Computed values

Crystal; Symmetry; System; Functional; Remark; Result
Ni3Sn4; C2/m; (011)-oriented single crystal, current direction [01-1], completely diffuse boundary scattering at the surfaces; r²SCAN + a Boltzmann size-effect model; "not checked against measurements; its bulk resistivity comes from a calculation that missed its lab check"; "thin-film resistivity at 295 K and 5 nm thickness 30.4 μΩ cm; thin-film resistivity at 295 K and 10 nm thickness 21.2 μΩ cm; thin-film resistivity at 295 K and 20 nm thickness 16.4 μΩ cm"
LuCu2; Imma; grain-boundary-free, perfectly rough surfaces (p = 0), orientationally averaged; r²SCAN + a Boltzmann size-effect model; "not checked against measurements; its bulk resistivity comes from a calculation that missed its lab check"; "thin-film resistivity at 295 K and 5 nm thickness 33.9 μΩ cm; thin-film resistivity at 295 K and 10 nm thickness 27.0 μΩ cm; thin-film resistivity at 295 K and 20 nm thickness 23.4 μΩ cm; thin-film resistivity at 295 K and 50 nm thickness 21.4 μΩ cm"